1. PtS2 [R-3m]: HSE06+D3 calculated E_gap 1.44 eV [experiment: PtS2 (P-3m1): band gap = 0.95 eV]
2. Ba3Bi2(PO4)4 [C2/c]: hybrid DFT (HSE06) calculated E_gap 5.60 eV
3. Ba2SmSbO6 [Fm-3m]: hybrid DFT (HSE06) (remark: 4f levels left out) calculated E_gap 5.71 eV
4. cubic LiPd2Sn [Fm-3m]: DFT (r2SCAN) calculated E_gap 0.00 eV
5. orthorhombic germanium selenide (GeSe) [Pnma]: hybrid DFT (HSE06) calculated E_gap 0.44 eV [experiment: GeSe (orthorhombic): band gap = 1.2 eV (approximate value)]
6. orthorhombic CaLa2ZrO6 [Ibca]: hybrid DFT (HSE06) calculated E_gap 4.32 eV
7. orthorhombic Mn3B4 [Immm]: DFT (r2SCAN) calculated E_gap 0.00 eV [experiment: band gap = 0 eV (metallic, no gap)]
8. tetragonal ThAgAsO [P4/nmm], start: HSE06: GW (G₀W₀@HSE06) calculated E_gap 0.56 eV